IGZO in P2/m, S_O center, cation-ordered structure, O site coordinated by 1 Ga + 3 In, average distance 2.15 Å, total magnetic moment 1 μB for q = +5 and 0 μB for q = +4, metastable configuration for q = +4 | DD-r2SCAN (remark: it has rearranged away from the named sites; one charge is never the lowest (negative U); an unsure charge correction; such values missed their lab check) | relaxation energy in charge state +5, from the equilibrium geometry of charge state +4 1.19 eV | Huang–Rhys factor on the q = +5 potential energy surface, starting from the q = +4 structure 32 | effective vibrational quantum ħΩ at charge +5 along the generalized coordinate Q between charge states +5 and +4 32 meV | relaxation energy in charge state +4, from the equilibrium geometry of charge state +5 1.73 eV | Huang–Rhys factor on the q = +4 potential energy surface, starting from the q = +5 structure 41 | effective vibrational quantum ħΩ at charge +4 along the generalized coordinate Q between charge states +5 and +4 39 meV
monoclinic hafnium oxide in P2_1/c, Co_i center, total magnetic moment 2 μB for q = +1 and 1 μB for q = 0, metastable configuration at q = 0 | DD-r2SCAN (remark: a lower electronic state was found; such values missed their lab check) | relaxation energy in charge state +1, from the equilibrium geometry of charge state 0 1.08 eV | Huang–Rhys factor on the q = +1 potential energy surface, starting from the q = 0 structure 44 | effective vibrational quantum ħΩ at charge +1 along the generalized coordinate Q between charge states +1 and 0 20 meV | relaxation energy in charge state 0, from the equilibrium geometry of charge state +1 1.14 eV | Huang–Rhys factor on the q = 0 potential energy surface, starting from the q = +1 structure 41 | effective vibrational quantum ħΩ at charge 0 along the generalized coordinate Q between charge states +1 and 0 23 meV
4H-silicon carbide in P6_3mc, V_C center, C(k) site, total magnetization 0 μ_B (q = 0) and 1 μ_B (q = -1) | r2SCAN (remark: a lower electronic state was found; one charge is never the lowest (negative U); such values missed their lab check) | relaxation energy in charge state 0, from the equilibrium geometry of charge state -1 0.72 eV | Huang–Rhys factor on the q = 0 potential energy surface, starting from the q = -1 structure 20 | effective vibrational quantum ħΩ at charge 0 along the generalized coordinate Q between charge states 0 and -1 33 meV | relaxation energy in charge state -1, from the equilibrium geometry of charge state 0 0.52 eV | Huang–Rhys factor on the q = -1 potential energy surface, starting from the q = 0 structure 17 | effective vibrational quantum ħΩ at charge -1 along the generalized coordinate Q between charge states 0 and -1 27 meV
α-quartz silica, Au_Si center, net spin moment: 2 μB for charge +1, 1 μB for charge 0 | r2SCAN (remark: from an extrapolated curve; such values missed their lab check) | relaxation energy in charge state +1, from the equilibrium geometry of charge state 0 0.65 eV
wurtzite GaN in P63mc, Ca on Ga's site next to a vacancy of N, net spin 1 μB at charge +1 and 0 μB at charge 0 | HSE06 (remark: such values missed their lab check) | relaxation energy in charge state +1, from the equilibrium geometry of charge state 0 0.85 eV | Huang–Rhys factor on the q = +1 potential energy surface, starting from the q = 0 structure 37 | effective vibrational quantum ħΩ at charge +1 along the generalized coordinate Q between charge states +1 and 0 20 meV | relaxation energy in charge state 0, from the equilibrium geometry of charge state +1 0.96 eV | Huang–Rhys factor on the q = 0 potential energy surface, starting from the q = +1 structure 38 | effective vibrational quantum ħΩ at charge 0 along the generalized coordinate Q between charge states +1 and 0 23 meV
β-Si3N4 in P63/m, Si on N's site next to a vacancy of N, on the N site with 3 Si neighbours at a mean 1.74 Å and the N site with 3 Si neighbours at a mean 1.74 Å, net spin 1 μB at charge -1 and 0 μB at charge -2 | HISS (remark: one charge is never the lowest (negative U); such values missed their lab check) | relaxation energy in charge state -1, from the equilibrium geometry of charge state -2 0.86 eV | Huang–Rhys factor on the q = -1 potential energy surface, starting from the q = -2 structure 18 | effective vibrational quantum ħΩ at charge -1 along the generalized coordinate Q between charge states -1 and -2 40 meV | relaxation energy in charge state -2, from the equilibrium geometry of charge state -1 0.78 eV | Huang–Rhys factor on the q = -2 potential energy surface, starting from the q = -1 structure 17 | effective vibrational quantum ħΩ at charge -2 along the generalized coordinate Q between charge states -1 and -2 38 meV
diamond cubic silicon, (Se_Si + Se_Si) complex, net spin moment: 0 μB for charge +2, 1 μB for charge +1 | HISS (remark: such values missed their lab check) | relaxation energy in charge state +2, from the equilibrium geometry of charge state +1 0.02 eV | Huang–Rhys factor on the q = +2 potential energy surface, starting from the q = +1 structure 0.95 | effective vibrational quantum ħΩ at charge +2 along the generalized coordinate Q between charge states +2 and +1 25 meV | relaxation energy in charge state +1, from the equilibrium geometry of charge state +2 0.02 eV | Huang–Rhys factor on the q = +1 potential energy surface, starting from the q = +2 structure 0.93 | effective vibrational quantum ħΩ at charge +1 along the generalized coordinate Q between charge states +2 and +1 24 meV
alpha-Al2O3 in R-3c, Cd on Al's site, net spin 2 μB at charge +1 and 1 μB at charge 0 | HSE06 (remark: such values missed their lab check) | relaxation energy in charge state +1, from the equilibrium geometry of charge state 0 0.77 eV | Huang–Rhys factor on the q = +1 potential energy surface, starting from the q = 0 structure 12 | effective vibrational quantum ħΩ at charge +1 along the generalized coordinate Q between charge states +1 and 0 45 meV | relaxation energy in charge state 0, from the equilibrium geometry of charge state +1 0.82 eV | Huang–Rhys factor on the q = 0 potential energy surface, starting from the q = +1 structure 13 | effective vibrational quantum ħΩ at charge 0 along the generalized coordinate Q between charge states +1 and 0 48 meV